First-principles data

We ran r²SCAN-D4//ωB97X-D3(BJ) on the dissociative attachment process e + H$_2$Se → H + SeH⁻ in the gas phase (remark: not checked against measurements) and found that its 0 K thermochemical limit for the reaction is 1.16 eV.
When atomic Cl adsorbed on N/Ti-terminated TiN(100) is calculated with detailed balance with unit sticking on optB88-vdW//rev-vdW-DF2 (remark: the same calculation in rev-vdW-DF2 missed its lab check on binding energies), the base-10 logarithm of the desorption rate constant in s⁻¹ at 200 °C is -28.2, the base-10 logarithm of the desorption rate constant in s⁻¹ at 300 °C is -20.9 and the base-10 logarithm of the desorption rate constant in s⁻¹ at 400 °C is -15.7.
We ran r²SCAN on interstitial hydrogen in amorphous InGaZnO$_4$ (in charge state +1, bonded as H–O(Zn)2(In) with O–Zn 2.04, 2.09 Å and O–In 2.15 Å, next O 1.88 Å from H) (remark: a learned potential made the glass; this method's wavenumbers just missed their lab check) and found that its O-H stretching vibration wavenumber without anharmonic correction is 3291 cm-1, its d(O–H) is 0.987 angstrom and its Bader charge of H is 0.61 e.
We ran r²SCAN + spin-orbit coupling + Boltzmann transport with a constant mean free path on orthorhombic YRhGe [Pnma, No. 62] (r2SCAN-optimized geometry with lattice parameters b < a < c) (remark: the same calculation in r2SCAN missed its lab check) and found that its ordinary Hall effect (OHE) coefficient in a weak a-axis magnetic field at 295 K (negative for electrons) is 3.16 ×10⁻¹⁰ m³/C, its ordinary R$_H$ at 295 K (H ∥ b, low-field limit, negative if electron-like) is 2.48 ×10⁻¹⁰ m³/C, its R$_H$ (ordinary, B → 0, B ∥ c, T = 295 K, negative if electron-like) is -4.33 ×10⁻¹⁰ m³/C and its directionally averaged low-field Hall coefficient R$_0$ at T = 295 K is 0.437 ×10⁻¹⁰ m³/C.
When the symmetric Σ9 [1$\bar{1}$0] tilt grain boundary with (221) boundary plane in fcc Rh is calculated with r²SCAN (remark: not checked against measurements), the work of separation per unit area is 3.84 J m-2.
When a free-standing (010) film of 2 cation layers cut from polar orthorhombic (Pca21) HfO2 (polar axis c, in-plane lattice relaxed, with areas as cut, bare) is calculated with PBEsol on r²SCAN+rVV10 geometries (remark: not checked against measurements; the film left that phase as it relaxed, and what it became depends on the search), the slab energy in excess of the bulk crystal divided by the total area of both surfaces is 1.685 J m-2, the total energy relative to the bulk m-phase (P21/c) is 1444.5 meV per cation and the magnitude of the vacuum-level offset between the two faces is 0.01 eV.
When polar orthorhombic (Pca21) Hf$_{0.5}$Zr$_{0.5}$O$_2$ with Ti on 6.25% of the cation sites ((001) epitaxial film, +2% biaxial strain, alloy modeled by one Hf$_{15}$Zr$_{15}$Ti$_2$O$_{64}$ SQS, polarization reversal of 32 formula units along the lowest path found without constraints) is calculated with r²SCAN+rVV10 (remark: not checked against measurements; the path passes a structure below both polar states; its saddle is one of uniform reversal), the switching barrier E$_b$ is 6.0 meV per formula unit.
When the formation of RhH(NH$_2$)Cl(CO)$_2$ from RhCl(CO)$_2$ and NH$_3$ by gas-phase oxidative addition is calculated with ωB97M-V//ωB97X-D3(BJ), the Eckart tunneling coefficient of the highest-lying transition state at 100 °C is 1.7, the Eckart tunneling coefficient of the highest-lying transition state at 200 °C is 1.4, the Eckart tunneling coefficient of the highest-lying transition state at 300 °C is 1.2 and the Eckart tunneling coefficient of the highest-lying transition state at 400 °C is 1.2.